With MACE-MPA-0 (machine-learned potential), we obtain for Cu3Pt (space group Pm-3m) a ΔE_mix vs. Fm-3m Pt and Fm-3m Cu of -138.8 meV per atom.